Computed values

Calculations on orthorhombic ordered In0.5Ga0.5S0.5Te0.5 in Pmn21 (+3% uniaxial strain along [100], other dimensions held) with RPBE (remark: doubtful) yield a CBM effective mass of 0.42 mₑ.
With mBJ, we obtain for CsMoIn2F6 in Fm-3m a magnetic moment of 0.3 μB/atom.
Calculations on rhombohedral ordered In0.5Ga0.5P0.75As0.25 in R3m (-3% uniaxial strain along [0001]) with r2SCAN yield a CBM effective mass of 0.18 mₑ.
Calculations on monoclinic CoFe2Ni in P2/m with PBE (remark: doubtful: it includes the strain energy of another functional's geometry) yield a formation energy of 0.0 eV per atom.
Calculations on orthorhombic AlAs3GaIn in Pmm2 (+1.5% uniaxial strain along [001]) with r2SCAN+D3(BJ) yield a theoretical direct gap E_g,dir of 0.916 eV.
Calculations on rhombohedral ordered Si0.5Ge0.5 in R3m (+2.4% biaxial strain in the (0001) plane, other dimensions held) with PBEsol yield a minimum optical phonon frequency ω_min at the Γ point (imaginary modes negative) of 89.64 cm^-1.
With PET-OMAD-S+D3(BJ) (machine-learned potential), we obtain for monoclinic ordered YGa0.5In0.5N2 in Cm (remark: without LO-TO splitting) a highest-frequency Γ mode without LO–TO splitting of 609 cm^-1.
With PET-OMat-S (machine-learned potential), we obtain for rhombohedral ordered Sn0.3Ge0.7 in R3m (+2.25% biaxial strain in the (0001) plane, other dimensions held) a strain energy E_s of 9.346 meV/atom and a mean in-plane normal stress in the tension-positive convention of 2.297 GPa.
With r2SCAN, we obtain for monoclinic Cd2S3Te3Zn4 in Cm (+3% biaxial strain in the (001) plane, other dimensions held) a theoretical E_gap of 0.9 eV.
With PBEsol, we obtain for monoclinic CCrN3Ti3 in Cm (-1% uniaxial strain along [001]) a V/N of 9 Å3/atom.
With PBE+D3(BJ), we obtain for trigonal HfS4V in P-3m1 (-2% biaxial strain in the (0001) plane) (remark: doubtful) a strain energy E_s of 8.433 meV/atom.
With PBE+D3(BJ), we obtain for LuOI in P4/nmm (+2% biaxial strain in the (001) plane) a minimum optical phonon frequency ω_min at the Γ point (imaginary modes negative) of 45.08 cm^-1, a mean clamped-ion dielectric constant of 5.056, an isotropically averaged refractive index n(λ → ∞) of 2.248 and a refractive index difference n_e − n_o of -0.219.